{"formula": "LiBa2NbO6", "sg": "Fm-3m", "xc": "PBEsol", "average volume per atom [Å^3/atom]": 13.5}
{"formula": "monoclinic V3Zn6Al2Ga", "sg": "No. 12", "case": "-2.25% biaxial strain in the (001) plane", "xc": "PET-OMat-S (machine-learned potential)", "average volume per atom [Å^3/atom]": 13.7}